Calculated properties

At the r²SCAN level, CaCuAgGa2 in I-4m2 shows an ωp of 6.37 eV, a √⟨v_F²⟩ of 8.05 ×10⁵ m/s, an electrical resistivity times electron MFP of 10.2 ×10⁻¹⁶ Ω m², a minimum plasma frequency of 6.18 eV, a Drude plasma energy (maximum over directions) of 6.74 eV and a resistivity × MFP along the best axis of 10.2 ×10⁻¹⁶ Ω m². According to r²SCAN, tetragonal La2ScSn in P4/mmm, no. 123 has an ωp of 2.88 eV, a √⟨v_F²⟩ of 2.66 ×10⁵ m/s, an electrical resistivity times electron MFP of 17.2 ×10⁻¹⁶ Ω m², a minimum plasma frequency of 2.31 eV, a Drude plasma energy (maximum over directions) of 3.13 eV and a resistivity × MFP along the best axis of 14.6 ×10⁻¹⁶ Ω m². At the r²SCAN level, Sc4AsTe2Se in P2/m shows an ωp of 3.18 eV, a √⟨v_F²⟩ of 4.30 ×10⁵ m/s, an electrical resistivity times electron MFP of 22.2 ×10⁻¹⁶ Ω m², a minimum plasma frequency of 2.26 eV, a Drude plasma energy (maximum over directions) of 3.65 eV and a resistivity × MFP along the best axis of 17.3 ×10⁻¹⁶ Ω m². According to r²SCAN, trigonal Cs3KCd2F9 in P-3m1, no. 164 has an ωp of 0.61 eV, a √⟨v_F²⟩ of 1.00 ×10⁵ m/s, an electrical resistivity times electron MFP of 146 ×10⁻¹⁶ Ω m², a minimum plasma frequency of 0.44 eV, a Drude plasma energy (maximum over directions) of 0.68 eV and a resistivity × MFP along the best axis of 125 ×10⁻¹⁶ Ω m². At the r²SCAN level, hexagonal BaCu2Al3 in P6/mmm, no. 191 shows an ωp of 4.85 eV, a √⟨v_F²⟩ of 7.18 ×10⁵ m/s, an electrical resistivity times electron MFP of 15.9 ×10⁻¹⁶ Ω m², a minimum plasma frequency of 4.63 eV, a Drude plasma energy (maximum over directions) of 5.25 eV and a resistivity × MFP along the best axis of 14.3 ×10⁻¹⁶ Ω m². According to r2SCAN+U, Cs2CuNi3F12 in R-3m has an ωp of 0.34 eV, a √⟨v_F²⟩ of 1.99 ×10⁵ m/s, an electrical resistivity times electron MFP of 857 ×10⁻¹⁶ Ω m², a minimum plasma frequency of 0.05 eV, a Drude plasma energy (maximum over directions) of 0.42 eV and a resistivity × MFP along the best axis of 576 ×10⁻¹⁶ Ω m². According to r²SCAN, VMnB in P-62m has an ωp of 2.28 eV, a √⟨v_F²⟩ of 2.65 ×10⁵ m/s, an electrical resistivity times electron MFP of 26.0 ×10⁻¹⁶ Ω m², a minimum plasma frequency of 1.98 eV, a Drude plasma energy (maximum over directions) of 2.78 eV and a resistivity × MFP along the best axis of 16.1 ×10⁻¹⁶ Ω m². At the r²SCAN level, tetragonal PuNi2Si2 in I4/mmm, no. 139 shows an ωp of 3.67 eV, a √⟨v_F²⟩ of 2.78 ×10⁵ m/s, an electrical resistivity times electron MFP of 11.2 ×10⁻¹⁶ Ω m², a minimum plasma frequency of 2.96 eV, a Drude plasma energy (maximum over directions) of 3.98 eV and a resistivity × MFP along the best axis of 9.72 ×10⁻¹⁶ Ω m². According to r2SCAN+rVV10, monoclinic La4PdSe2S in P2/m, no. 10 has an ωp of 2.53 eV, a √⟨v_F²⟩ of 3.45 ×10⁵ m/s, an electrical resistivity times electron MFP of 28.6 ×10⁻¹⁶ Ω m², a minimum plasma frequency of 2.17 eV, a Drude plasma energy (maximum over directions) of 2.90 eV and a resistivity × MFP along the best axis of 23.1 ×10⁻¹⁶ Ω m². At the r2SCAN+rVV10 level, tetragonal Ba2NbS4 in I4/mmm, no. 139 shows an ωp of 2.46 eV, a √⟨v_F²⟩ of 4.73 ×10⁵ m/s, an electrical resistivity times electron MFP of 41.5 ×10⁻¹⁶ Ω m², a minimum plasma frequency of 0.17 eV, a Drude plasma energy (maximum over directions) of 3.01 eV and a resistivity × MFP along the best axis of 27.7 ×10⁻¹⁶ Ω m². According to r²SCAN, MgIrPdGa in F-43m has an ωp of 5.93 eV, a √⟨v_F²⟩ of 7.33 ×10⁵ m/s and an electrical resistivity times electron MFP of 11.5 ×10⁻¹⁶ Ω m². At the r²SCAN level, monoclinic Nb4Pd4Pt3 in C2/m, no. 12 shows an ωp of 4.78 eV, a √⟨v_F²⟩ of 5.03 ×10⁵ m/s, an electrical resistivity times electron MFP of 11.4 ×10⁻¹⁶ Ω m², a minimum plasma frequency of 2.12 eV, a Drude plasma energy (maximum over directions) of 6.90 eV and a resistivity × MFP along the best axis of 5.70 ×10⁻¹⁶ Ω m².